Simulation summary

BeCuGaS$_{3}$ (Cm, monoclinic) was studied in r2SCAN+SOC (remark: doubtful), where its hole effective mass (harmonic mean over directions) equals 1.171 m_e.
Within WC, KBaHgBi (F-43m, cubic) is found to have a hole effective mass (harmonic mean over directions) of 0.395 m_e.